Calculated properties

[rMS-RPBEl] Ta5NbS8 (Pm) (remark: doubtful: it includes the strain energy of another functional's geometry): Nb3S4–Ta3S4 mixing energy (P63/m endmembers as reference) = -2.717 meV per atom
[rMS-RPBEl] TaNb5S8 (Pm) (remark: doubtful: it includes the strain energy of another functional's geometry): Nb3S4–Ta3S4 mixing energy (P63/m endmembers as reference) = -2.534 meV per atom
[rMS-RPBEl] Ta3Nb3S8 (Pm) (remark: doubtful: it includes the strain energy of another functional's geometry): Nb3S4–Ta3S4 mixing energy (P63/m endmembers as reference) = -4.672 meV per atom